DFT-LDA run on 1T-niobium(IV) sulfide in #164 finished: formation energy = -1.33 eV/atom; vs lab value: NbS2 (phase not stated): formation enthalpy = -356 kJ/mol (298.15 K)
r2SCAN meta-GGA run on Co₂Si₂Zr in #139 finished: volume = 13.3 Å³/atom
r2SCAN meta-GGA run on CeS₄Zr in #123, 1/1 SL finished: volume = 21.9 Å³/atom
r2SCAN meta-GGA run on AuTi₃ in #123 finished: formation energy = -0.26 eV/atom
r2SCAN meta-GGA run on Ta2Pd5Ir5 in P2/c, 2 + 2 superlattice finished: calculated band gap = 0.00 eV
r2SCAN meta-GGA run on CoPbSn in #127, 1/1 SL finished: formation energy = 0.27 eV/atom
r2SCAN meta-GGA run on Br₂Cl₂MnRb₂ in #35, 2/2 SL (remark: not the ground state) finished: formation energy = -1.90 eV/atom
r2SCAN meta-GGA run on BaOSrTe in #129, 1/1 SL finished: formation energy = -2.52 eV/atom